Simulation summary

PBEsol gives W diffusion along the Σ17 (530)[001] symmetric tilt grain boundary in bcc Mo (remark: the same calculation in r2SCAN missed its lab check) a segregation energy relative to the most stable site in bulk Mo (negative = favourable) of 0.01 eV.